1. Ru in P63/mmc, Si–Si solute pair (both atoms on Ru lattice sites), 96-site supercell, pair separation 2.84 Å, lattice-site separation 2.65 Å, 4 common host neighbors: r²SCAN (remark: this method missed its lab check on indium's pairs in Cu and Ag; the interaction reaches far, so further shells and periodic images may matter; may not be converged with the k-mesh) E_bind (> 0 attractive, < 0 repulsive) -0.008 eV
2. NiAl in Pm-3m, C_Ni–O_Ni defect pair, with both C and O off-center,, CsCl-type, 108-site supercell, C–O separation 2.73 Å, lattice-site separation 2.86 Å, no shared host neighbors, C coordinated to 1 Ni and 4 Al, O to 4 Al: RPBE on rescaled r²SCAN geometries (remark: not checked against measurements; the lone C has another site of nearly the same energy; may include binding to the vacancies beside the guests) E_bind (> 0 attractive, < 0 repulsive) 1.219 eV
3. one Sn atom on free-standing pristine monolayer 1T-PtSe2: HSE06+rVV10 on r²SCAN+rVV10 geometries (remark: the same calculation in r2SCAN+rVV10 missed its lab check; may not be converged; at its deepest site the atom has taken the place of one Pt, which it pushed off) E_sheet + E_free atom − E_sheet+atom at the most stable site 2.40 eV
4. one Pb atom on free-standing pristine monolayer 1T-PtS2: RPBE on r²SCAN+rVV10 geometries (remark: the same calculation in r2SCAN+rVV10 missed its lab check; may not be converged) E_sheet + E_free atom − E_sheet+atom at the most stable site 1.05 eV, saddle-point energy for passing through, measured from the free-atom limit 2.48 eV
5. CuAl2 in I4/mcm, W-O pair (W on Al's site and interstitial O), θ phase structure, 96-site supercell: r²SCAN (remark: not checked against measurements; the interaction reaches far, so further shells and periodic images may matter) binding energy Eb in the most energetically favorable arrangement identified (positive values indicate attraction) 0.212 eV
6. NiSi in Pnma, Al_Si–C_Ni pair with C off-center, MnP prototype, 96-site cell, d_pair = 2.17 Å, d_sites = 2.36 Å, 2 host atoms neighboring both defects, C adjacent to 3 Si + 1 Ni: PBEsol on rescaled r²SCAN geometries (remark: not checked against measurements; may include binding to the vacancy beside C; the interaction reaches far, so further shells and periodic images may matter) E_bind (> 0 attractive, < 0 repulsive) 0.259 eV
7. one silicon atom on suspended monolayer 1H-WS2 with a single top-side sulfur vacancy: HSE06-D3(BJ) on r²SCAN+rVV10 geometries (remark: barely checked against measurements) BE at the most stable site (vs. gas-phase atom, positive if bound) 4.20 eV, energy of the deepest site relative to adsorption on the pristine sheet -2.74 eV
8. one Cd atom on a free-standing octahedral (1T) SnS2 monolayer missing one S atom from its upper face: RPBE on r²SCAN+rVV10 geometries (remark: the same calculation in r2SCAN+rVV10 missed its lab check; a lower state that displaces an atom of the sheet isn't counted) E_sheet + E_free atom − E_sheet+atom at the most stable site 0.04 eV, energy of the lowest-energy site referenced to the adatom on the pristine sheet -0.65 eV
9. Mo in Im-3m, W-O pair (W on Mo's site and interstitial O), 108-site supercell, 4.85 Å apart, sharing 1 host neighbour, O beside 6 Mo: PBEsol on rescaled r²SCAN geometries (remark: not checked against measurements) E_bind (> 0 attractive, < 0 repulsive) 0.005 eV
10. RuAl in Pm-3m, Cu-N pair (Cu on Ru's site and interstitial N), CsCl type structure, 108-site supercell, 3.72 Å apart, sharing 1 host neighbour, N beside 2 Al and 4 Ru: PBEsol on rescaled r²SCAN geometries (remark: not checked against measurements) E_bind (> 0 attractive, < 0 repulsive) -0.092 eV
11. one N atom on free-standing graphene with a divacancy whose 4 rim atoms each carry one H: HSE06-D3(BJ) on r²SCAN+rVV10 geometries (remark: barely checked against measurements; a lower state that displaces an atom of the sheet isn't counted) BE at the most stable site (vs. gas-phase atom, positive if bound) 1.65 eV, deepest-site energy with respect to half a N2 molecule 3.22 eV, energy of the deepest site relative to adsorption on the pristine sheet -1.24 eV
12. one Ga atom on a free-standing octahedral (1T) SnS2 monolayer missing one S atom from its upper face: rev-vdW-DF2 on r²SCAN+rVV10 geometries (remark: the same calculation in r2SCAN+rVV10 missed its lab check; a lower state that displaces an atom of the sheet isn't counted) E_sheet + E_free atom − E_sheet+atom at the most stable site 2.71 eV, energy of the lowest-energy site referenced to the adatom on the pristine sheet -0.30 eV
13. Cu in Fm-3m, pair of substitutional Mn and Ru atoms on the Cu sublattice, 108-site cell, d = 4.39 Å (sites 4.37 Å apart), 2 host neighbours in common, FM-aligned moments: r²SCAN (remark: this method missed its lab check on indium's pairs in Cu and Ag) E_bind (> 0 attractive, < 0 repulsive) 0.041 eV
14. Al in Fm-3m, substitutional-interstitial Mo-N pair (Mo on the Al site), supercell size: 108 sites: RPBE on rescaled r²SCAN geometries (remark: not checked against measurements; the interaction reaches far, so further shells and periodic images may matter; may not be converged with the k-mesh) binding energy Eb in the most energetically favorable arrangement identified (positive values indicate attraction) 0.097 eV
15. one S atom on free-standing pristine monolayer 1H-WSe2: r²SCAN+rVV10 (remark: barely checked against measurements; a lower state that displaces an atom of the sheet isn't counted) BE at the most stable site (vs. gas-phase atom, positive if bound) 1.62 eV
16. Zr adatom on a free-standing 1H-MoSe2 monolayer containing a single top-layer Se vacancy: HSE06+rVV10 on r²SCAN+rVV10 geometries (remark: the same calculation in r2SCAN+rVV10 missed its lab check) E_sheet + E_free atom − E_sheet+atom at the most stable site 7.22 eV, energy of the lowest-energy site referenced to the adatom on the pristine sheet -4.65 eV
17. individual Zn atom on a free-standing 1H-WSe2 membrane with a defect cut from its upper face by removing one W and three Se atoms bonded to it: RPBE on r²SCAN+rVV10 geometries (remark: the same calculation in r2SCAN+rVV10 missed its lab check) E_sheet + E_free atom − E_sheet+atom at the most stable site 0.87 eV, saddle-point energy for passing through, measured from the free-atom limit -0.55 eV, energy of the lowest-energy site referenced to the adatom on the pristine sheet -0.99 eV, saddle-point energy for permeation through the sheet, relative to an adatom on the pristine sheet -0.67 eV
18. one Br atom on free-standing graphene with a four-atom hole (one C and its three neighbours) whose 6 rim atoms each carry one H: RPBE-D3(0) on r²SCAN+rVV10 geometries (remark: barely checked against measurements) BE at the most stable site (vs. gas-phase atom, positive if bound) 1.40 eV, deepest-site energy with respect to half a Br2 molecule -0.29 eV, energy of the deepest site relative to adsorption on the pristine sheet -0.60 eV
19. Ir in Fm-3m, Mn-Mn pair (Mn on Ir's site), 108-site supercell, 3.82 Å apart, on lattice sites 3.85 Å apart, sharing 4 host neighbours, parallel moments: RPBE on rescaled r²SCAN geometries (remark: the same calculation in r2SCAN missed its lab check on indium's pairs in Cu and Ag) E_bind (> 0 attractive, < 0 repulsive) -0.031 eV
20. single Sr atom on unsupported 1H-phase MoSe2 monolayer with a pore left by removing one Mo and its full shell of six Se: r²SCAN+rVV10 (remark: this method missed its lab check; the empty opening is metastable) E_sheet + E_free atom − E_sheet+atom at the most stable site 5.62 eV, saddle-point energy for passing through, measured from the free-atom limit -5.08 eV, most favourable site energy per Sr atom relative to bulk Sr -3.64 eV, saddle-point energy for Sr permeation through the sheet, relative to bulk Sr -3.10 eV, energy of the lowest-energy site referenced to the adatom on the pristine sheet -4.16 eV, saddle-point energy for permeation through the sheet, relative to an adatom on the pristine sheet -3.62 eV
21. one P atom on free-standing monolayer h-BN with a vacancy cluster of one N and its three nearest neighbours: r²SCAN+rVV10 (remark: barely checked against measurements) BE at the most stable site (vs. gas-phase atom, positive if bound) 8.45 eV
22. one O atom on free-standing graphene with a six-atom hole (one ring) whose 6 rim atoms are replaced by O: r²SCAN+rVV10 (remark: barely checked against measurements) BE at the most stable site (vs. gas-phase atom, positive if bound) 3.37 eV, deepest-site energy with respect to half an O2 molecule -0.57 eV, energy of the deepest site relative to adsorption on the pristine sheet -1.58 eV
23. Co in Fm-3m, Cu-C pair (Cu on Co's site and interstitial C), 108-site supercell, 3.04 Å apart, sharing 3 host neighbours, C beside 6 Co: RPBE on rescaled r²SCAN geometries (remark: not checked against measurements) E_bind (> 0 attractive, < 0 repulsive) 0.048 eV
24. one Pb atom on free-standing monolayer 1H-MoS2 with O in place of one S of the upper face: r²SCAN+rVV10 (remark: this method missed its lab check) E_sheet + E_free atom − E_sheet+atom at the most stable site 1.31 eV, saddle-point energy for passing through, measured from the free-atom limit 5.71 eV, most favourable site energy per Pb atom relative to bulk Pb 1.79 eV, saddle-point energy for Pb permeation through the sheet, relative to bulk Pb 8.82 eV, energy of the lowest-energy site referenced to the adatom on the pristine sheet -0.20 eV, saddle-point energy for permeation through the sheet, relative to an adatom on the pristine sheet 6.83 eV